Formula & Symmetry & System & Functional & Remark & Result \\
\hline
gas-phase reaction Al(CH3)2Cp → Al(CH2)Cp + CH4 & - & - & transition-state theory on PBE0-D3(BJ) with Lindemann falloff & the same calculation in ωB97M-V missed its lab check on main-group rates & log10 of the rate constant in s⁻¹ at 300 °C in 100 Pa of N2 -14.3 \\
CHOH* dissociation into CH* and OH* on the Al-terminated θ-CuAl2(001) surface & - & - & harmonic transition-state theory on rev-vdW-DF2 & this method missed its lab check on barriers & log10 of the forward rate constant in s⁻¹ at 200 °C 10.4; log10 of the forward rate constant in s⁻¹ at 300 °C 10.9; log10 of the forward rate constant in s⁻¹ at 400 °C 11.3; log10 of the reverse rate constant in s⁻¹ at 300 °C, per site at unit coverages -4.4 \\
the gas-phase reaction SiCl3N(C(CH3)(NCH3))(CH3) → SiCl3N(C(CH3)(N))(CH3) + CH3 & - & - & a collision-limit estimate on PBE0-D3(BJ) with Lindemann falloff & not checked against measurements & log10(k_max / s⁻¹) at 300 °C in 100 Pa N2, with k_max an upper bound on the rate constant -13.4 \\
Σ17 (410)[001] symmetric tilt grain boundary in bcc W & - & - & r2SCAN & this method missed its lab check & γGB 2.733 J m-2; interface excess volume per area 0.29 angstrom \\
silicon & - & Sn_Si–H_i complex, charge +1, Cs symmetry, local vibrational mode: the highest of 2, mainly a stretch of Si-H & PBEsol at r2SCAN's lattice & rough, as the stretch pulls hard on its neighbours & ω_harm (64-site cell, 1 k-point) 1904 cm-1 \\
bare C54-TiSi2(001) slab & - & reaction [C2H3O2]* + Hf(NMe2)4 → NMe2* + [C2H3O2]Hf(NMe2)3* (Hf(NMe2)4 = tetrakis(dimethylamido)hafnium) at a full inhibitor layer of acetic acid (bound by AcOH → C2H3O2* + H*; 3.2 per nm²), less one molecule per cell,, 1.57 nm² cell & optB88-vdW//r2SCAN+rVV10 & not checked against measurements; the slab has a lower form & E(adsorbed products) − E(separated reactants) -1.31 eV \\
subsurface H interstitial in IrAl(110) (Al/Ir termination) & - & 2.0 H atoms/nm², most stable site up to 2.15 Å deep & RPBE on rescaled rev-vdW-DF2 geometries & the same calculation in rev-vdW-DF2 missed its lab check on pure metals & absorption energy of H relative to ½ H2(g) (negative = exothermic) 0.91 eV; energy referenced to hydrogen adsorbed on the surface 1.41 eV \\
gas-phase dissociation Mg(NH2)(NEtMe) → Mg(NEtMe) + NH2 & - & - & CCSD(T)//ωB97X-D3(BJ) & not checked against measurements & bond cleavage energy at 0 K 3.65 eV \\
gaseous SiH2F2 & - & 10 Pa in 100 Pa of N2 & unimolecular rate theory on PBE0-D3(BJ) & the same calculation in ωB97M-V missed its lab check on main-group rates & lg(k/s⁻¹) at 100 °C, total for one-step unimolecular decomposition -34.6; lg(k/s⁻¹) at 200 °C, total for one-step unimolecular decomposition -24.4; lg(k/s⁻¹) at 300 °C, total for one-step unimolecular decomposition -17.8; lg(k/s⁻¹) at 400 °C, total for one-step unimolecular decomposition -13.2 \\
aqueous ligand substitution [Ru(OH)4(H2O)2] + HF → [RuF(OH)3(H2O)2] + H2O & - & - & PBE0-D3(BJ)/SMD//B3LYP-D4 with 12 explicit outer waters & not checked against measurements, and ωB97M-V/SMD's mean absolute error on binding constants is 1.8 log units & logarithmic equilibrium constant log K at 25 °C 1.3 \\
Ta2N & P-3m1 & r2SCAN structure & LAK + Boltzmann transport with a constant mean free path & the same calculation in r2SCAN missed its lab check & low-field ordinary Hall constant at 295 K for a field applied along the a direction (positive if hole-like) -0.643 ×10⁻¹⁰ m³/C; weak-field ordinary Hall constant at 295 K for a c-axis field (positive if hole-like) -1.69 ×10⁻¹⁰ m³/C; ordinary ⟨RH⟩ (295 K, B → 0, orientation average) -0.993 ×10⁻¹⁰ m³/C \\
Si3N4 (amorphous, surface NH2: 4.3 nm⁻², surface NH: 4.3 nm⁻²) & - & etch step (*N)2SiF2 + HF(g) + H2O(g) → (*N)SiF3 + *NH + H2O(g) (HF breaking the Si-N back bond, with H2O as the proton's relay; once the site has reacted with 1 HF), at the Si that starts bonded to F at 1.59, F at 1.61, N at 1.73 and N at 1.75 Å, whose 1.73 Å bond breaks, 1.16 nm² cell & r2SCAN+rVV10 & one patch of a glass that a learned potential made; one site of one small amorphous model; the surface is metastable, as it has a lower form & zero-point energy correction to the barrier relative to the adsorbed reactant -0.02 eV; ΔZPE (separated reactants → TS) 0.17 eV; zero-point correction ΔE_ZPE to the adsorption energy of the co-adsorbed reactant pair 0.19 eV \\
thermal atomic layer deposition of Ru on Ru(0001) from Ru(tmm)(CO)3 and O2, with the metal precursor dosed first & - & doses: 10 Pa for 2 s then 100 Pa for 10 s, with 5 s purges, tmm: trimethylenemethane & a mean-field microkinetic model on optB88-vdW//rev-vdW-DF2 (worse than guessing on published processes) & this model missed its lab check; the model has no sink for the precursor's carbon, so any that stays limits growth & low-temperature edge of the ALD window for temperatures scanned from 50 to 400 °C 100 °C \\
a-In–Ga–Zn–O with cation ratio In:Ga:Zn = 4:1:1 & - & O atom (bonded to 1 In, 1 Ga and 1 Zn; 3.94 Å from the defect) at an O vacancy holding one H (charge -1; as H on metal; the missing O was bonded to 3 In and 1 Ga; nearest metals In at 2.2 Å, In at 2.2 Å, Ga at 2.6 Å, In at 2.9 Å and In at 3.0 Å) & HSE06 on r2SCAN geometries & such values missed their lab check; a learned potential made the glass; metals trap two of the electrons, and in HSE06 such forms are almost never as stable as charge +1; includes a lasting rearrangement of the glass & ¹⁷O QCC (C_Q) 5.07 MHz \\
hydroxylated (0001) surface of α-Al2O3 at a bridging OH coverage of 15.3 nm⁻² & - & band of the Mo-O stretch of O bonded to Mo (one mode per cell) at the reacting site after the step O-H* + MoOCl4 → O-MoOCl3* + HCl, 1.4 nm² cell & PBEsol & not checked against measurements; the product may have lower forms & integrated IR absorption intensity per cell, polarised along the surface normal 6.5 km/mol \\
wurtzite-type Al0.83Sc0.17N with gallium substituted on 50% of the cation sites & - & stress-free, one quasi-random Ga24Al16Sc8N48 cell & PBEsol & the same calculation in r2SCAN+rVV10 missed its lab check & electromechanical coupling coefficient k_t² 6.2 % \\